Simulation summary

Task: estimate the DFT-r2SCAN result for an O atom (bonded to 1 Ga and 2 Zn; 3.42 Å from the defect) at an O vacancy (charge +2; the missing O was bonded to 1 Ga and 2 Zn; nearest metals Ga at 2.3 Å, Zn at 2.4 Å, Zn at 2.9 Å, Ga at 2.9 Å and Ga at 3.1 Å) in a-Ga-Zn-O (cation ratio Ga:Zn = 1:1) (remark: not checked against measurements; a learned potential made the glass; without the cell's charged background, about 0.2 eV higher per unit of positive charge; with the core hole its sign may differ).
Answer: ΔE_B(O 1s, initial state) with respect to the pristine-film O average 0.03 eV and O 1s binding energy shift without final-state effects, relative to the same atom in the absence of the defect 0.24 eV

Task: estimate the HSE06 on r2SCAN geometries result for an O atom (bonded to 1 In, 1 Ga and 2 Zn; 2.84 Å from the defect) at an O vacancy holding one H (charge +1; as H on metal; the missing O was bonded to 2 In, 1 Ga and 1 Zn; nearest metals Ga at 1.7 Å, In at 2.2 Å, In at 2.5 Å, Zn at 2.5 Å and Ga at 3.2 Å) in a-InGaZnO (In:Ga:Zn = 2:1:3) (remark: such values missed their lab check; a learned potential made the glass; the sign means little, as η is near 1).
Answer: C_Q (e²qQ/h) of ¹⁷O 2.14 MHz

Task: estimate the DFT-PBEsol result for the band of the symmetric C-H stretch of CH2 bonded to C and Zn (mixed with the antisymmetric C-H stretch of CH3 bonded to C; one mode per cell) at the reacting site after the step ZnEt2 → ZnEt* + Et* on Rh(111) (clean) (1.0 nm² surface cell) (remark: the product may have lower forms).
Answer: average bond length for the stretching mode 1.105 Å

Task: estimate the DFT-HSE06 result for the F-decorated V_N near the interface between Al2O3 and Al0.25Ga0.75N(0001) (depth 4.0 Å in the Al0.25Ga0.75N, Ga-polar (0001) face against Al2O3, interface 1) (remark: one site in one model).
Answer: total spin moment in charge state +2 0.00 μB, closest-neighbor bond length of the F atom, to Al, charge state +2 1.940 Å and q_IAO(F), charge state +2 -0.47 e

Q: What does HSE06 on r2SCAN geometries give for an O atom (bonded to 3 In and 1 Ga at 2.01 to 2.28 Å) in amorphous In-Ga oxide (In:Ga = 3:1) (defect-free, quenched sample 5) (remark: such values missed their lab check; a learned potential made the glass)?
A: The C_Q (e²qQ/h) of ¹⁷O is 2.78 MHz.

Task: estimate the rev-vdW-DF2 on r2SCAN+rVV10 geometries result for one Kr atom in amorphous-phase Zr2Al2O7 (at one cell's bottleneck, in a ring of 2 Al, 3 Zr and 5 O atoms, centred 1.44 Å from the nearest atom of the undisturbed glass, closest contact Kr to O 2.47 Å) (remark: not checked against measurements; a learned potential made the glass; bonds of the glass change; a lower path may be missing).
Answer: energy barrier for permeation from the gas phase to the highest saddle point on the most favourable path through the glass 7.26 eV and migration energy E_m (deepest site to the peak of the lowest-barrier path across the glass) 4.16 eV

Q: What does rev-vdW-DF2 give for Ni(dmap)2 adsorbed on Al/Ni-terminated NiAl(110) precovered with 1.8 dmap per nm² (1.64 nm² cell, dmap: 1-dimethylamino-2-propoxide) (remark: this method missed its lab check on clean surfaces; the search may have missed a lower arrangement of the layer)?
A: The adsorption energy, with more negative values meaning stronger binding is -0.74 eV.

Task: estimate the HSE06 on r2SCAN geometries result for an O atom (bonded to 3 In and 1 Zn; 2.83 Å from the defect) at an O vacancy holding one H (charge -1; as H on metal; the missing O was bonded to 2 In and 2 Zn; nearest metals Zn at 1.8 Å, Zn at 2.0 Å, In at 2.1 Å, In at 2.6 Å and Zn at 3.8 Å) in InGaZnO4 with an amorphous structure (remark: such values missed their lab check; a learned potential made the glass; it may ionize in a larger cell; metals trap two of the electrons, and in HSE06 such forms are almost never as stable as charge +1; the sign means little, as η is near 1).
Answer: C_Q (e²qQ/h) of ¹⁷O -2.47 MHz

Task: estimate the harmonic transition-state theory on r2SCAN+rVV10//rev-vdW-DF2 result for the reaction Ir(CH2CHCHCH2)(Cp)* → Ir(cyclo[CCHCHCHCH])(CH2CHCHCH2)* + H* on Ir(211) precovered with 5.5 H per nm² (1.82 nm² cell) (remark: the same calculation in rev-vdW-DF2 missed its lab check on clean surfaces' barriers; may be too fast, as any rise to the separated fragments isn't counted).
Answer: log10(k_1/s⁻¹), forward step, T = 200 °C 8.1, log10(k_1/s⁻¹), forward step, T = 300 °C 8.7, log10(k_1/s⁻¹), forward step, T = 400 °C 9.2 and log10 γ (reaction probability per gas-phase collision with the surface, no blocking by the layer, 300 °C) 0.0

Task: estimate the rev-vdW-DF2 result for the band of the Si-O stretch of OH bonded to Hf and Si (one mode per cell) at the reacting site after the step O-H* + HfCp(NMe2)3 → O-Hf(NMe2)3* + CpH on α-cristobalite SiO2(101) with 4.9 single silanols per nm² (1.6 nm² cell) (remark: such values missed their lab check in r2SCAN+rVV10; the product may have lower forms).
Answer: ω_harm 839 1/cm

Task: estimate the PBEsol ΔSCF on r2SCAN+rVV10 geometries result for an O atom (in C5MoO5; bonded to C; one of 3 alike) of reacted Mo(CO)6 (split into C5MoO5 (on N and Si) and CO (on N and Si)) on pristine β-Si3N4(0001) (surface coverage 0.67 nm⁻²) (remark: its lab check passed, but had no case like this; the surface is metastable, as it has a lower form; other products may be lower).
Answer: O 1s binding energy (referenced to the vacuum level of the adsorbate-free surface, calibrated to one measured line) 538.28 eV

Task: estimate the rev-vdW-DF2 result for atomic H adsorbed on Al-terminated θ-CuAl2(001) precovered with 3.8 (Cp) per nm² (supercell area of 1.83 nm²) (remark: the surface itself rearranges; the search may have missed a lower arrangement of the layer).
Answer: Bader net charge Q_ads -0.83 e, adsorption-induced work function shift Δφ 0.04 eV and highest harmonic wavenumber of the adsorbate 1681 1/cm